Calculated properties

C12H24MgO2 (P-1), (001) surface, ending in H over H2C
functional: r2SCAN+rVV10
outer atoms move out from slab middle (H): 0.14 Å